Simulation summary

Calculations on RuMn (P4/mmm, #123) with PBEsol yield a net magnetic moment μ of 0.00 μB/atom.
Calculations on LiMgBi (Cmcm, #63) with r²SCAN+rVV10 yield a mean atomic volume of 25.2 Å3/atom.